Relaxed structures from a DFT study of the reaction O-SiMe(NMe2)2* + NH3 → O-SiMe(NH2)(NMe2)* + HNMe2 (co-reactant's ligand exchange; following O-H* + SiMe(NMe2)3 → O-SiMe(NMe2)2* + HNMe2; the grafted Si is bonded to one O of the surface) on α-cristobalite SiO2(101) with 4.9 single silanols per nm²

They can include metastable forms, forms that only their symmetry keeps from distorting, and reference structures, such as a clean host or a free molecule. Many lattices were held, and may come from another functional. Learned potentials proposed many of the starting structures, and made any amorphous part.

A slab (5 C, 33 H, 3 N, 64 O and 33 Si atoms), relaxed in r2SCAN+rVV10 with the first 40 atoms held:
138
Lattice="12.8567 0 0 -2.0524 12.6918 0 0 0 27.5" pbc="T T F"
H 7.08 2.814 6
H 3.353 5.987 6
H -0.375 9.16 6
H 8.755 12.333 6
H 1.73 0.184 6.474
H 10.859 3.357 6.474
H 7.132 6.53 6.474
H 3.405 9.703 6.474
O 5.86 1.102 7.332
O 2.133 4.275 7.332
O 11.262 7.448 7.332
O 7.535 10.621 7.332
Si 6.589 2.542 7.355
Si 2.862 5.715 7.355
Si -0.866 8.888 7.355
Si 8.264 12.061 7.355
Si 2.254 0.294 7.843
O 9.266 0.518 7.774
Si 11.383 3.467 7.843
O 5.539 3.691 7.774
Si 7.656 6.64 7.843
O 1.812 6.864 7.774
Si 3.929 9.813 7.843
O 10.942 10.037 7.774
O 0 2.816 7.898
O 9.129 5.989 7.898
O 5.402 9.162 7.898
O 1.675 12.335 7.898
Si 5.232 0.017 8.345
O 2.383 1.84 8.29
Si 1.505 3.19 8.345
O 11.512 5.013 8.29
Si 10.634 6.363 8.345
O 7.785 8.186 8.29
Si 6.907 9.536 8.345
O 4.058 11.358 8.29
O 7.806 2.577 8.414
O 4.078 5.75 8.414
O 0.351 8.923 8.414
O 9.48 12.096 8.414
Si 9.108 1.721 8.85
Si 10.774 11.236 8.844
O 10.409 2.677 8.866
Si 5.38 4.891 8.852
O 6.68 5.85 8.865
Si 1.652 8.067 8.859
O 2.956 9.021 8.866
O -0.775 12.188 8.871
O 5.22 0.644 9.834
O 1.535 3.833 9.822
O 10.681 7.02 9.818
O 6.934 10.169 9.829
O 8.927 1.152 10.349
O 5.21 4.292 10.344
O 10.518 10.63 10.319
O 1.472 7.516 10.371
O 9.234 5.359 11.221
Si 4.597 0.439 11.311
O 0.108 2.204 11.308
Si 0.899 3.614 11.282
Si 10.016 6.775 11.259
O 5.473 8.565 11.305
Si 6.281 9.966 11.287
O 1.769 11.713 11.36
O -0.123 4.827 11.599
O 8.994 7.98 11.596
O 5.3 11.206 11.601
O 3.593 1.659 11.656
Si 11.074 10.835 11.819
Si 9.458 1.375 11.864
Si 5.717 4.535 11.865
Si 1.957 7.724 11.907
O -0.321 10.177 11.952
O 10.917 0.725 12.077
O 7.191 3.923 12.114
O 3.424 7.091 12.138
O 9.595 2.944 12.229
O 5.831 6.111 12.182
O -1.628 12.398 12.183
O 2.068 9.281 12.321
O 5.808 0.491 12.384
Si 12.467 1.094 12.378
O 2.075 3.668 12.387
Si 8.735 4.305 12.354
O 11.167 6.796 12.397
Si 4.972 7.464 12.389
O 7.46 9.973 12.402
Si 1.168 10.627 12.41
Si -0.362 5.94 12.75
Si 8.773 9.097 12.746
Si 5.082 12.332 12.742
O 8.405 0.638 12.844
Si 3.395 2.81 12.786
O 10.051 10.094 12.847
O 4.685 3.779 12.852
O 0.904 6.937 12.86
O 8.961 4.987 13.822
O -0.09 1.658 13.867
O 5.171 8.025 13.9
O 1.091 11.236 13.899
H 9.874 4.955 14.147
O -0.722 5.211 14.167
H 6.079 8.193 14.188
O 8.462 8.373 14.174
O 4.872 11.596 14.155
O 3.178 2.181 14.268
H 8.753 7.457 14.269
H 2.284 1.842 14.408
H -0.269 4.383 14.364
H 0.08 0.897 14.519
H 1.875 11.252 14.545
H -0.64 11.848 14.902
H 10.641 11.448 15.031
H 6.764 10.451 15.136
H 3.657 9.299 15.187
N -1.534 12.156 15.293
H 5.297 1.418 15.365
H 7.05 1.599 15.532
H 1.973 9.21 15.73
Si 4.392 11.941 15.678
C 6.175 1.062 15.912
C 2.952 9.657 15.941
N 2.848 11.122 15.89
C 6.68 10.418 16.222
H -1.456 12.133 16.304
H 6.507 9.372 16.524
H 7.646 10.725 16.649
H 0.934 11.158 16.743
N 5.62 11.296 16.674
H 3.849 0.016 16.797
H 3.287 9.306 16.928
C 1.914 11.626 16.895
H 6.055 1.344 16.962
H 2.232 11.395 17.923
C 5.483 11.341 18.114
H 4.686 12.031 18.408
H 5.246 10.353 18.54
H 6.411 11.691 18.589

A slab (3 C, 26 H, 2 N, 64 O and 33 Si atoms), relaxed in r2SCAN+rVV10 with the first 40 atoms held:
128
Lattice="12.8567 0 0 -2.0524 12.6918 0 0 0 27.5" pbc="T T F"
H 7.08 2.814 6
H 3.353 5.987 6
H -0.375 9.16 6
H 8.755 12.333 6
H 1.73 0.184 6.474
H 10.859 3.357 6.474
H 7.132 6.53 6.474
H 3.405 9.703 6.474
O 5.86 1.102 7.332
O 2.133 4.275 7.332
O 11.262 7.448 7.332
O 7.535 10.621 7.332
Si 6.589 2.542 7.355
Si 2.862 5.715 7.355
Si -0.866 8.888 7.355
Si 8.264 12.061 7.355
Si 2.254 0.295 7.843
O 9.267 0.518 7.773
Si 11.383 3.467 7.843
O 5.539 3.691 7.773
Si 7.656 6.64 7.843
O 1.812 6.864 7.773
Si 3.929 9.813 7.843
O 10.941 10.037 7.773
O 0 2.816 7.898
O 9.129 5.989 7.898
O 5.402 9.162 7.898
O 1.675 12.335 7.898
Si 5.232 0.017 8.345
O 2.383 1.84 8.29
Si 1.505 3.19 8.345
O 11.512 5.013 8.29
Si 10.634 6.363 8.345
O 7.785 8.186 8.29
Si 6.907 9.536 8.345
O 4.058 11.358 8.29
O 7.806 2.577 8.414
O 4.078 5.75 8.414
O 0.351 8.923 8.414
O 9.481 12.096 8.414
Si 9.108 1.722 8.85
O 10.41 2.676 8.864
Si 5.377 4.892 8.856
O 6.68 5.848 8.865
Si 1.647 8.066 8.853
O 2.956 9.015 8.868
Si 10.779 11.238 8.852
O -0.772 12.191 8.867
O 5.265 0.647 9.825
O 1.544 3.831 9.824
O 10.691 7.007 9.817
O 6.901 10.141 9.849
O 1.408 7.505 10.349
O 10.554 10.673 10.347
O 8.933 1.159 10.355
O 5.184 4.322 10.358
O 0.118 2.13 11.219
O 9.184 5.349 11.187
Si 9.995 6.752 11.24
Si 4.607 0.379 11.269
Si 0.882 3.559 11.263
Si 6.284 9.922 11.326
O 1.79 11.644 11.25
O 5.471 8.521 11.356
O 3.565 1.575 11.587
O -0.156 4.748 11.601
O 8.987 7.969 11.55
O 5.3 11.152 11.693
Si 9.424 1.397 11.88
Si 5.653 4.517 11.898
Si 1.908 7.668 11.88
Si 11.074 10.851 11.871
O 3.373 7.017 12.035
O -0.309 10.223 12.025
O 10.888 0.77 12.136
O 7.138 3.923 12.126
O 9.545 2.966 12.25
Si 8.68 4.326 12.345
O 5.747 6.075 12.31
O 2.042 9.219 12.325
O -1.656 12.412 12.281
O 5.775 0.44 12.383
Si 12.443 1.112 12.37
O 2.037 3.573 12.397
O 11.14 6.736 12.383
Si 4.885 7.441 12.418
O 7.465 9.909 12.435
Si 1.219 10.616 12.377
Si 3.352 2.69 12.742
Si -0.399 5.871 12.744
O 8.371 0.645 12.843
O 4.621 3.688 12.836
O 0.869 6.871 12.839
Si 8.796 9.039 12.753
O 10.046 10.065 12.841
Si 5.061 12.322 12.789
O -0.18 1.82 13.825
O 8.901 5.053 13.794
O 1.381 11.33 13.822
O 4.881 8.029 13.923
H 9.809 5.025 14.132
H 8.641 7.276 14.116
H 3.301 1.011 14.214
H 0.732 1.785 14.153
O 3.017 1.935 14.151
O -0.751 5.138 14.158
O 8.613 8.242 14.155
H -0.439 4.23 14.265
H 5.55 8.633 14.315
O 4.845 11.722 14.253
H 1.991 10.866 14.462
H 3.275 9.105 14.925
H 7.299 11.369 15.004
N 3.157 9.96 15.466
Si 4.598 10.907 15.631
H 8.101 9.935 15.663
N 6.001 9.898 15.792
C 7.274 10.632 15.809
H 2.657 9.748 16.32
H 6.802 8.136 16.604
H 5.505 0.035 16.829
H 5.05 8.301 16.786
C 5.995 8.848 16.81
H 7.431 11.154 16.766
C 4.342 12.115 17.008
H 7.247 0.103 17.086
H 6.149 9.244 17.825
H 4.223 11.62 17.976

A slab (3 C, 26 H, 2 N, 64 O and 33 Si atoms), relaxed in r2SCAN+rVV10 with the first 40 atoms held:
128
Lattice="12.8567 0 0 -2.0524 12.6918 0 0 0 27.5" pbc="T T F"
H 7.08 2.814 6
H 3.353 5.987 6
H -0.375 9.16 6
H 8.755 12.333 6
H 1.73 0.184 6.474
H 10.859 3.357 6.474
H 7.132 6.53 6.474
H 3.405 9.703 6.474
O 5.86 1.102 7.332
O 2.133 4.275 7.332
O 11.262 7.448 7.332
O 7.535 10.621 7.332
Si 6.589 2.542 7.355
Si 2.862 5.715 7.355
Si -0.866 8.888 7.355
Si 8.264 12.061 7.355
Si 2.254 0.295 7.843
O 9.267 0.518 7.773
Si 11.383 3.467 7.843
O 5.539 3.691 7.773
Si 7.656 6.64 7.843
O 1.812 6.864 7.773
Si 3.929 9.813 7.843
O 10.941 10.037 7.773
O 0 2.816 7.898
O 9.129 5.989 7.898
O 5.402 9.162 7.898
O 1.675 12.335 7.898
Si 5.232 0.017 8.345
O 2.383 1.84 8.29
Si 1.505 3.19 8.345
O 11.512 5.013 8.29
Si 10.634 6.363 8.345
O 7.785 8.186 8.29
Si 6.907 9.536 8.345
O 4.058 11.358 8.29
O 7.806 2.577 8.414
O 4.078 5.75 8.414
O 0.351 8.923 8.414
O 9.481 12.096 8.414
Si 9.108 1.722 8.85
O 10.409 2.677 8.864
Si 5.377 4.892 8.858
O 6.681 5.847 8.865
Si 1.646 8.066 8.853
O 2.956 9.015 8.867
Si 10.778 11.238 8.851
O -0.773 12.191 8.866
O 5.272 0.646 9.826
O 1.545 3.832 9.823
O 10.692 7.007 9.817
O 6.902 10.134 9.852
O 1.407 7.507 10.35
O 10.547 10.67 10.344
O 8.936 1.158 10.354
O 5.183 4.326 10.36
O 0.115 2.132 11.216
O 9.184 5.349 11.187
Si 9.997 6.751 11.24
O 1.795 11.636 11.236
Si 4.611 0.371 11.267
Si 0.884 3.558 11.262
Si 6.29 9.915 11.332
O 5.481 8.513 11.374
O 8.991 7.971 11.549
O 3.568 1.565 11.586
O -0.152 4.748 11.602
O 5.305 11.144 11.697
Si 9.426 1.395 11.88
Si 5.652 4.514 11.902
Si 1.908 7.668 11.88
Si 11.076 10.85 11.864
O 3.372 7.015 12.032
O -0.308 10.218 12.007
O 10.89 0.769 12.138
O 7.139 3.92 12.123
O 9.546 2.964 12.248
Si 8.68 4.324 12.343
O 5.743 6.069 12.327
O 2.043 9.218 12.332
O -1.651 12.411 12.27
O 5.772 0.423 12.39
Si 12.446 1.11 12.367
O 2.04 3.567 12.394
O 11.14 6.732 12.384
Si 4.882 7.436 12.432
O 7.473 9.909 12.44
Si 1.217 10.615 12.367
Si 3.353 2.681 12.741
Si -0.397 5.871 12.745
O 8.37 0.645 12.841
O 4.624 3.677 12.837
O 0.869 6.873 12.841
Si 8.805 9.039 12.754
O 10.053 10.067 12.842
Si 5.067 12.315 12.792
O -0.172 1.813 13.823
O 8.897 5.048 13.794
O 1.364 11.342 13.807
O 4.856 8.02 13.936
O 3.013 1.922 14.146
H 9.805 5.025 14.133
H 8.636 7.273 14.11
H 3.284 0.993 14.202
H 0.74 1.776 14.15
O -0.746 5.138 14.16
O 8.633 8.239 14.155
H -0.428 4.233 14.27
O 4.869 11.711 14.259
H 5.512 8.623 14.357
H 1.975 10.883 14.455
H 3.223 9.132 14.901
H 7.32 11.243 15.029
N 3.115 9.986 15.446
Si 4.575 10.902 15.631
N 5.944 9.849 15.823
H 8.045 9.805 15.763
C 7.242 10.538 15.86
H 2.606 9.775 16.296
H 6.669 8.091 16.711
H 5.526 0.065 16.821
H 4.916 8.295 16.808
H 7.387 11.088 16.802
C 5.87 8.823 16.864
C 4.332 12.106 17.013
H 7.263 0.056 17.121
H 5.985 9.24 17.877
H 4.167 11.604 17.971

A slab (3 C, 26 H, 2 N, 64 O and 33 Si atoms), relaxed in r2SCAN+rVV10 with the first 40 atoms held:
128
Lattice="12.8567 0 0 -2.0524 12.6918 0 0 0 27.5" pbc="T T F"
H 7.08 2.814 6
H 3.353 5.987 6
H -0.375 9.16 6
H 8.755 12.333 6
H 1.73 0.184 6.474
H 10.859 3.357 6.474
H 7.132 6.53 6.474
H 3.405 9.703 6.474
O 5.86 1.102 7.332
O 2.133 4.275 7.332
O 11.262 7.448 7.332
O 7.535 10.621 7.332
Si 6.589 2.542 7.355
Si 2.862 5.715 7.355
Si -0.866 8.888 7.355
Si 8.264 12.061 7.355
Si 2.254 0.295 7.843
O 9.267 0.518 7.773
Si 11.383 3.467 7.843
O 5.539 3.691 7.773
Si 7.656 6.64 7.843
O 1.812 6.864 7.773
Si 3.929 9.813 7.843
O 10.941 10.037 7.773
O 0 2.816 7.898
O 9.129 5.989 7.898
O 5.402 9.162 7.898
O 1.675 12.335 7.898
Si 5.232 0.017 8.345
O 2.383 1.84 8.29
Si 1.505 3.19 8.345
O 11.512 5.013 8.29
Si 10.634 6.363 8.345
O 7.785 8.186 8.29
Si 6.907 9.536 8.345
O 4.058 11.358 8.29
O 7.806 2.577 8.414
O 4.078 5.75 8.414
O 0.351 8.923 8.414
O 9.481 12.096 8.414
Si 9.108 1.722 8.851
O 10.409 2.677 8.864
Si 5.377 4.892 8.857
O 6.681 5.847 8.865
Si 1.646 8.066 8.853
O 2.956 9.015 8.868
Si 10.778 11.238 8.851
O -0.773 12.191 8.866
O 5.271 0.646 9.826
O 1.544 3.832 9.823
O 10.69 7.007 9.817
O 6.901 10.136 9.851
O 1.407 7.507 10.35
O 10.55 10.671 10.345
O 8.936 1.158 10.355
O 5.183 4.326 10.36
O 0.114 2.132 11.217
O 9.183 5.348 11.188
Si 9.995 6.751 11.24
O 1.792 11.638 11.24
Si 4.61 0.373 11.268
Si 0.882 3.559 11.262
Si 6.288 9.915 11.33
O 5.478 8.514 11.367
O 8.988 7.97 11.549
O 3.568 1.568 11.585
O -0.155 4.749 11.602
O 5.302 11.144 11.697
Si 9.425 1.395 11.882
Si 5.651 4.515 11.903
Si 1.907 7.668 11.88
Si 11.075 10.851 11.866
O 3.372 7.015 12.034
O -0.308 10.219 12.014
O 10.889 0.77 12.14
O 7.137 3.921 12.126
O 9.543 2.964 12.251
Si 8.678 4.324 12.346
O 5.743 6.07 12.326
O 2.042 9.218 12.331
O -1.653 12.412 12.273
O 5.771 0.426 12.389
Si 12.445 1.111 12.369
O 2.038 3.57 12.394
O 11.139 6.734 12.384
Si 4.882 7.438 12.428
O 7.47 9.908 12.439
Si 1.218 10.615 12.37
Si 3.351 2.684 12.74
Si -0.398 5.871 12.745
O 8.369 0.643 12.842
O 4.622 3.681 12.837
O 0.869 6.873 12.841
Si 8.802 9.04 12.753
O 10.051 10.067 12.842
Si 5.064 12.315 12.792
O -0.172 1.816 13.824
O 8.896 5.05 13.796
O 1.37 11.338 13.812
O 4.862 8.026 13.931
H 0.741 1.781 14.15
O 3.009 1.924 14.145
H 9.805 5.03 14.131
H 8.631 7.274 14.11
H 3.284 0.998 14.203
O -0.749 5.138 14.159
O 8.632 8.24 14.155
H -0.431 4.233 14.27
H 5.522 8.63 14.346
O 4.862 11.714 14.259
H 1.981 10.877 14.456
H 3.234 9.12 14.904
H 7.317 11.266 15.018
N 3.126 9.975 15.448
Si 4.583 10.895 15.628
H 8.062 9.833 15.742
N 5.96 9.851 15.804
C 7.249 10.554 15.844
H 2.618 9.764 16.299
H 6.704 8.082 16.657
H 5.532 0.047 16.832
H 4.951 8.28 16.783
C 5.905 8.81 16.832
H 7.389 11.1 16.79
C 4.342 12.092 17.018
H 7.27 0.045 17.124
H 6.034 9.214 17.848
H 4.184 11.585 17.974

A slab (3 C, 26 H, 2 N, 64 O and 33 Si atoms), relaxed in r2SCAN+rVV10 with the first 40 atoms held:
128
Lattice="12.8567 0 0 -2.0524 12.6918 0 0 0 27.5" pbc="T T F"
H 7.08 2.814 6
H 3.353 5.987 6
H -0.375 9.16 6
H 8.755 12.333 6
H 1.73 0.184 6.474
H 10.859 3.357 6.474
H 7.132 6.53 6.474
H 3.405 9.703 6.474
O 5.86 1.102 7.332
O 2.133 4.275 7.332
O 11.262 7.448 7.332
O 7.535 10.621 7.332
Si 6.589 2.542 7.355
Si 2.862 5.715 7.355
Si -0.866 8.888 7.355
Si 8.264 12.061 7.355
Si 2.254 0.294 7.843
O 9.266 0.518 7.774
Si 11.383 3.467 7.843
O 5.539 3.691 7.774
Si 7.656 6.64 7.843
O 1.812 6.864 7.774
Si 3.929 9.813 7.843
O 10.942 10.037 7.774
O 0 2.816 7.898
O 9.129 5.989 7.898
O 5.402 9.162 7.898
O 1.675 12.335 7.898
Si 5.232 0.017 8.345
O 2.383 1.84 8.29
Si 1.505 3.19 8.345
O 11.512 5.013 8.29
Si 10.634 6.363 8.345
O 7.785 8.186 8.29
Si 6.907 9.536 8.345
O 4.058 11.358 8.29
O 7.806 2.577 8.414
O 4.078 5.75 8.414
O 0.351 8.923 8.414
O 9.48 12.096 8.414
Si 9.108 1.722 8.851
O 10.41 2.676 8.865
Si 5.377 4.892 8.857
O 6.681 5.847 8.866
Si 1.647 8.066 8.853
O 2.957 9.015 8.869
Si 10.778 11.238 8.851
O -0.773 12.191 8.868
O 5.271 0.647 9.825
O 1.544 3.831 9.825
O 10.691 7.008 9.817
O 6.903 10.138 9.851
O 1.407 7.507 10.35
O 10.55 10.67 10.345
O 8.934 1.159 10.356
O 5.183 4.326 10.36
O 0.121 2.128 11.223
O 9.193 5.343 11.186
Si 9.998 6.749 11.241
O 1.795 11.64 11.241
Si 4.612 0.375 11.267
Si 0.886 3.556 11.266
Si 6.291 9.916 11.33
O 5.481 8.514 11.368
O 3.57 1.57 11.586
O -0.151 4.746 11.609
O 8.986 7.962 11.553
O 5.304 11.144 11.696
Si 9.427 1.393 11.882
Si 5.654 4.515 11.901
Si 1.911 7.669 11.879
Si 11.076 10.846 11.866
O 3.376 7.016 12.032
O -0.305 10.217 12.012
O 10.891 0.766 12.137
O 7.141 3.921 12.122
O 9.546 2.961 12.256
Si 8.682 4.323 12.344
O 5.746 6.07 12.324
O 2.046 9.219 12.328
O -1.653 12.406 12.276
O 5.776 0.43 12.386
Si 12.447 1.106 12.371
O 2.043 3.569 12.398
O 11.143 6.735 12.383
Si 4.886 7.438 12.428
O 7.473 9.908 12.437
Si 1.22 10.615 12.369
Si 3.357 2.684 12.743
Si -0.395 5.873 12.747
O 8.374 0.64 12.844
O 4.627 3.681 12.839
O 0.873 6.874 12.841
Si 8.802 9.035 12.756
O 10.054 10.059 12.842
Si 5.066 12.316 12.79
O -0.176 1.806 13.83
O 8.897 5.052 13.793
O 1.372 11.336 13.812
O 4.867 8.023 13.933
O 3.022 1.924 14.149
H 9.805 5.032 14.132
H 8.625 7.274 14.115
H 3.293 0.996 14.203
H 0.738 1.776 14.153
O -0.748 5.149 14.165
O 8.626 8.24 14.159
H -0.426 4.246 14.282
H 5.527 8.626 14.347
O 4.857 11.714 14.256
H 1.983 10.873 14.455
H 3.244 9.117 14.905
H 7.309 11.285 15.002
N 3.129 9.972 15.448
Si 4.58 10.902 15.629
H 8.067 9.863 15.734
N 5.965 9.868 15.811
C 7.25 10.58 15.835
H 2.622 9.759 16.299
H 6.726 8.126 16.7
H 5.497 0.035 16.827
H 4.972 8.306 16.821
H 7.393 11.136 16.775
C 5.919 8.848 16.86
C 4.326 12.106 17.009
H 7.237 0.084 17.098
H 6.044 9.274 17.868
H 4.194 11.605 17.973

A slab (3 C, 26 H, 2 N, 64 O and 33 Si atoms), relaxed in r2SCAN+rVV10 with the first 40 atoms held:
128
Lattice="12.8567 0 0 -2.0524 12.6918 0 0 0 27.5" pbc="T T F"
H 7.08 2.814 6
H 3.353 5.987 6
H -0.375 9.16 6
H 8.755 12.333 6
H 1.73 0.184 6.474
H 10.859 3.357 6.474
H 7.132 6.53 6.474
H 3.405 9.703 6.474
O 5.86 1.102 7.332
O 2.133 4.275 7.332
O 11.262 7.448 7.332
O 7.535 10.621 7.332
Si 6.589 2.542 7.355
Si 2.862 5.715 7.355
Si -0.866 8.888 7.355
Si 8.264 12.061 7.355
Si 2.254 0.295 7.843
O 9.267 0.518 7.773
Si 11.383 3.467 7.843
O 5.539 3.691 7.773
Si 7.656 6.64 7.843
O 1.812 6.864 7.773
Si 3.929 9.813 7.843
O 10.941 10.037 7.773
O 0 2.816 7.898
O 9.129 5.989 7.898
O 5.402 9.162 7.898
O 1.675 12.335 7.898
Si 5.232 0.017 8.345
O 2.383 1.84 8.29
Si 1.505 3.19 8.345
O 11.512 5.013 8.29
Si 10.634 6.363 8.345
O 7.785 8.186 8.29
Si 6.907 9.536 8.345
O 4.058 11.358 8.29
O 7.806 2.577 8.414
O 4.078 5.75 8.414
O 0.351 8.923 8.414
O 9.481 12.096 8.414
Si 9.109 1.721 8.848
Si 5.379 4.891 8.849
Si 10.774 11.236 8.848
O 10.408 2.679 8.865
O 6.68 5.85 8.866
Si 1.652 8.066 8.858
O 2.955 9.021 8.866
O -0.774 12.187 8.869
O 5.24 0.649 9.829
O 1.546 3.827 9.827
O 10.679 7.012 9.82
O 6.9 10.176 9.831
O 8.945 1.144 10.35
O 5.204 4.284 10.337
O 10.502 10.655 10.328
O 1.476 7.499 10.364
O 0.139 2.127 11.243
O 9.214 5.342 11.208
Si 4.603 0.404 11.291
Si 0.898 3.557 11.275
Si 10.01 6.753 11.256
O 5.493 8.53 11.306
Si 6.285 9.941 11.302
O 1.811 11.661 11.304
O 3.583 1.607 11.643
O -0.141 4.75 11.612
O 8.987 7.949 11.602
O 5.284 11.148 11.696
Si 11.08 10.817 11.831
Si 9.461 1.375 11.867
Si 5.701 4.506 11.861
Si 1.952 7.692 11.904
O -0.309 10.164 11.888
O 10.919 0.741 12.124
O 7.176 3.893 12.117
O 3.425 7.073 12.142
O 9.589 2.944 12.231
O 5.818 6.075 12.203
O -1.627 12.374 12.236
Si 8.719 4.297 12.347
O 2.056 9.245 12.329
O 5.806 0.481 12.377
Si 12.479 1.073 12.369
O 2.051 3.59 12.409
O 11.165 6.746 12.39
Si 4.974 7.44 12.395
O 7.483 9.964 12.389
Si 1.172 10.607 12.374
Si -0.368 5.885 12.746
O 8.399 0.638 12.838
Si 3.38 2.743 12.786
O 4.671 3.727 12.835
O 0.903 6.878 12.839
Si 8.781 9.074 12.75
O 10.076 10.038 12.841
Si 5.078 12.331 12.773
O -0.136 1.731 13.842
O 8.933 4.978 13.818
O 1.086 11.265 13.828
O 5.189 8.014 13.899
H 9.848 4.961 14.138
H 0.767 1.65 14.184
O 3.084 2.097 14.241
O -0.726 5.169 14.17
H 6.105 8.172 14.167
O 8.423 8.347 14.167
H -0.337 4.3 14.325
H 8.734 7.44 14.277
O 4.843 11.738 14.257
H 1.817 11.229 14.519
H 3.817 1.595 14.663
H 6.019 1.674 14.777
H 3.801 9.42 15.206
N 5.53 1.104 15.462
Si 4.123 12.187 15.648
H 2.138 9.128 15.727
C 3.05 9.694 15.949
N 2.761 11.132 15.884
H 5.466 1.653 16.312
H 0.833 10.962 16.696
H 1.517 12.587 16.765
H 8.251 0.014 16.874
H 3.405 9.391 16.944
C 1.755 11.526 16.871
C 5.349 12.034 17.025
H 5.74 11.012 17.073
H 2.085 11.331 17.902
H 4.903 12.265 17.996
